Computed values

clean α-Al$_{2}$O$_{3}$(1$\bar{1}$02), surface Al atom (bonded to 6 O; 1.7 Å below the surface's top heavy atom; one of 10 alike) / r2SCAN on r2SCAN+rVV10 geometries / ground-state Bader charge of Al: 2.51 e / Bader atomic charge q(Al) in the core-hole final state, hole charge counted: 2.94 e